{"compound": "NiO2", "system": "sheet, biaxially strained in plane by -1.5%", "method": "HSE06", "electron affinity [eV]": 6.7}
{"compound": "ordered GaP0.125As0.875", "space_group": "Cm, #8", "system": "+5.4% [001]/[010] shear strain", "method": "PBE", "mean distance to the nearest neighbour [Å]": 2.445, "shortest distance from As to its first shell of neighbours [Å]": 2.456, "longest distance from As to its first shell of neighbours [Å]": 2.516}
{"compound": "ordered Si0.5Ge2.5N4", "space_group": "Pm, #6", "system": "(001) plane strained biaxially by +1.2%", "method": "CHGNet 0.3.0 (machine-learned potential)", "energy relative to the unstrained cell [meV/atom]": 2.323, "mean in-plane stress, positive in tension [GPa]": 2.495}
{"compound": "Ga3AlAs4", "space_group": "Amm2", "method": "PET-OMat-S+D3(BJ) (machine-learned potential)", "volume [Å³ per atom]": 23}